Compound, Space group, Case, Theory, Remark, Result
FeNiF6, R-3, -, r2SCAN, "doubtful: the run may have ended in a false, metastable or unconverged electronic or spin state", avg. NN distance rNN 1.890 Å; avg. NN distance at the Fe site (6 neighbors) 1.885 Å
insoluble anhydrite (calcium sulfate), -, "+1.6% [100] uniaxial strain, lateral dimensions fixed", r2SCAN, -, avg. NN distance rNN 1.625 Å; distance from sulfur to the closest atom in its first coordination shell 1.479 Å; longest S bond length in the first coordination shell 1.481 Å
LiMgLaPd2, I-4m2, "+1.6% [100] uniaxial strain, lateral dimensions fixed", r2SCAN, -, avg. NN distance rNN 2.798 Å; distance from lanthanum to the closest atom in its first coordination shell 3.169 Å; longest La bond length in the first coordination shell 3.171 Å
B1 hafnium nitride, -, +5.4% shear deformation between [001] and [110], r2SCAN, -, avg. NN distance rNN 2.263 Å; distance from hafnium to the closest atom in its first coordination shell 2.263 Å; longest Hf bond length in the first coordination shell 2.263 Å
HP-Bi2O3, P31c, "+1.6% biaxial strain in the (0001) plane, other dimensions held", r2SCAN, -, avg. NN distance rNN 2.119 Å; distance from oxygen to the closest atom in its first coordination shell 2.114 Å; longest O bond length in the first coordination shell 2.406 Å
CaRu2Sb2, I4/mmm, on the lattice of LaRu2Sb2, r2SCAN, -, avg. NN distance rNN 2.753 Å; avg. NN distance at the Ca site (16 neighbors) 3.522 Å
CdAl2Te4, P-42m, same cell size and shape as ZnAl2Te4, r2SCAN, -, avg. NN distance rNN 2.645 Å; avg. NN distance at the Cd site (4 neighbors) 2.768 Å
zinc-blende CdTe, F-43m, +3.38% shear strain between [001] and [110], r2SCAN, -, avg. NN distance rNN 2.831 Å; distance from cadmium to the closest atom in its first coordination shell 2.831 Å; longest Cd bond length in the first coordination shell 2.850 Å